First-principles data

DFT (r2SCAN) gives an O atom (bonded to 1 In, 1 Ga and 1 Zn; 2.82 Å from the defect) at an O vacancy holding one H (charge +1; as H on metal; the missing O was bonded to 1 Ga and 3 Zn; nearest metals Zn at 1.8 Å, Zn at 1.8 Å, Zn at 2.2 Å, Ga at 2.7 Å and Zn at 3.3 Å) in amorphous In-Ga-Zn oxide (In:Ga:Zn = 1:1:2) (remark: not checked against measurements; a learned potential made the glass; without the cell's charged background, about 0.2 eV higher per unit of positive charge; with the core hole its sign may differ) an initial-state ΔBE(O 1s) vs. the O mean in the defect-free film of -0.04 eV and an initial-state contribution to the O 1s binding energy shift, referenced to the same atom with no defect present of 0.34 eV.
hybrid DFT (HSE06) gives a Nb atom occupying a Hf lattice site neighboring H in an interstitial position in monoclinic HfO2 (P2_1/c) (charge -1, spin 1/2, about C1 symmetry, nucleus: O with 2 Hf at 2.01 to 2.09 Å, 1 Nb at 2.10 Å and 1 H at 2.13 Å, 2.1 Å from the atom with the most spin) a ¹⁷O principal hyperfine coupling constant (smallest in magnitude) of -5.53 MHz, a ¹⁷O A-tensor eigenvalue of intermediate magnitude of 5.99 MHz, a ¹⁷O A-tensor eigenvalue of largest magnitude of 7.86 MHz and an A_iso^core(¹⁷O) of 1.65 MHz.